DFT results

CaF2-type NiSi2, uniaxial ε_[001] = +2.4%, ε_⊥ = 0 by RPBE → density of states N(E) averaged over approximately E_F ± 0.2 eV 0.314 states/eV per atom, average band velocity magnitude at E_F 6.924 10⁵ m/s, strain energy 3.838 meV per atom, uniaxial stress (tension positive) 3.653 GPa
Ti5CN4 (space group I4/m), +0.8% biaxial strain in the (001) plane by PBE → density of states N(E) averaged over approximately E_F ± 0.2 eV 0.400 states/eV per atom, strain energy 2.144 meV per atom, average in-plane stress (σ_xx + σ_yy)/2 (tensile > 0) 4.480 GPa